Calculated properties

compound & symmetry & system & functional & result \\
\hline
diamond (C) with 10^19 cm⁻³ of boron incorporated during growth at 1300 °C & - & - & VASP (PBEsol with hybrid band edges) & log10 of the p-type carrier density in 1/cm³ 16.64; log10 concentration at the solubility limit (at./cm³) 18.87; supersaturation expressed as a chemical potential difference 0.0679 eV \\
Si(001) surface with 1 C, 2 Si and 2 H atoms added (configuration 819178) & - & - & r²SCAN & energy relative to the starting structure -3.29 eV \\
Sr3Ir4Sn4 & I-43m & (211) surface & r2SCAN+rVV10 & surface energy 1.3 J/m2 \\
CaPb(OH)$_{4}$(001) & P2/m, #10 & - & r2SCAN+rVV10 & surface energy 0.3 J/m2 \\